DFT results

Crystal  Space group  System  Theory  Remark  Electron affinity [eV]  experimental value
(010)-oriented Rb2AgTaS4 surface  Fddd, no. 70  16.9 Å thick film  DFT-PBEsol  -  3.0  -
Hf2ZrTiSe8  C2/m, no. 12  atomically thin sheet, layer count 1  r2SCAN+D3(BJ)  -  5.3  -
C3N2H4I  C2/m  sheet, 1 layer  HSE06+D3  -  2.5  -
(11-20)-oriented HgZnO2 surface  R-3m, no. 166  9.6 Å thick film  DFT-PBEsol  -  4.5  -
rubidium copper trifluoride (RbCuF3)  -  film, in (100) orientation,, ~12 Å thick, outermost F replaced by H  DFT-HSE06  doubtful  5.3  -
(100)-oriented CsNaPtAs2 surface  Cmcm, no. 63  13.6 Å thick film  r2SCAN+D3(BJ)  -  2.0  -
CdHg2Zn2Te5  R3m  (010) surface, 6.7 Å film  mBEEF  -  4.1  -
(100)-oriented LaZnPO surface  P4/nmm, no. 129  12.0 Å thick film  DFT-PBEsol  -  2.9  -
aluminium trichloride (AlCl3)  R-3, no. 148  atomically thin sheet, N = 2 layers  HLE17  -  3.5  -
(100)-oriented Mg2AgGaSe4 surface  I-42m, no. 121  11.9 Å thick film  mBEEF  -  4.8  -
Hf4ZrS4Se6  -  atomically thin sheet  r2SCAN+rVV10  -  5.1  -
(11-20)-oriented ScInSe2 surface  R3m, no. 160  5.7 Å thick film  MVS  -  3.9  -
PtSe2  -  sheet  DFT-PBEsol  -  4.3  -
(110)-oriented polar orthorhombic zirconium(IV) oxide surface  -  7.3 Å thick film  DFT-HSE06  -  1.5  ZrO2 (phase not stated): electron affinity 2.4 eV
(001)-oriented antiferroelectric sodium cyanide surface  -  9.7 Å thick film  HISS  -  1.8  -
(010)-oriented monoclinic iron(III) arsenate surface  P21/c, no. 14  12.2 Å thick film  DFT-r2SCAN  not the ground state  5.7  -